Zr5Ga2Sb (Fmmm, orthorhombic), Sn dopant on a Sb site (Sn_Sb), 1 in every 4 substituted / DFT-PBEsol / energy of substitution 0.66 eV
Ti2ZnN MAX phase, Li dopant on a Zn site (Li_Zn), 1 in every 8 substituted / DFT-r2SCAN / lattice parameter a 2.998 Å / unit-cell parameter c 13.44 Å / avg. dopant–NN distance (12 neighbors) 2.926 Å / lattice volume change on a per-atom basis 0.538 %
Sc3GaAlN5(010) (Imm2, orthorhombic), film thickness 8.8 Å / SCAN+rVV10 (remark: doubtful: it includes the strain energy of another functional's geometry) / surface energy σ 1.33 J m⁻²
TaCo7 (Fm-3m) / BEEF-vdW / density of states N(E) averaged over approximately EF ± 0.4 eV 1.094 states/eV per atom / spin polarization near the Fermi level -60.78 % / highest spin moment of any atom 1.919 μB
LaPt4Zn2Al (R-3m, rhombohedral) / PET-MAD-S 1.6 (machine-learned potential) (remark: without LO-TO splitting) / top zone-centre optical mode 360 cm^-1
Ti2NAs (P6_3/mmc, hexagonal), neutral As vacancy (V_As), 32 atoms per supercell / DFT-HSE06 / density of states N(E) averaged over approximately EF ± 0.4 eV 0.321 states/eV per atom
delta-Pd2Al3, Co dopant on a Pd site (Co_Pd), 1 in every 18 substituted / DFT-HSE06 (remark: doubtful: it includes the strain energy of another functional's geometry) / energy of substitution 1.63 eV
ZrNi2Ge3 (I4/mmm, tetragonal) / DFT-PBEsol / density of states N(E) averaged over approximately EF ± 0.4 eV 0.411 states/eV per atom / G_Hill 76.72 GPa / isotropic Young's modulus in the Voigt–Reuss–Hill (VRH) scheme 196.0 GPa / C11 236.7 GPa / C12 75.05 GPa / C13 107.2 GPa
SrAu6Ge (R-3m), (10-10) surface, 9.9 Å film / DFT-HSE06 / density of states N(E) averaged over approximately EF ± 0.2 eV 0.262 states/eV per atom
BaPtZnIn(11-20) (R3m, rhombohedral), film thickness 9.0 Å / HISS+SOC / electron work function 3.19 eV
BaWO4 (C2/c), Co substituting for W, 1 in 4 / DFT-PBEsol (remark: doubtful) / energy of substitution 8.15 eV
Sc3ZnAl3Ge2 (P31m, trigonal) / DFT-HSE06 / density of states N(E) averaged over approximately EF ± 0.4 eV 0.350 states/eV per atom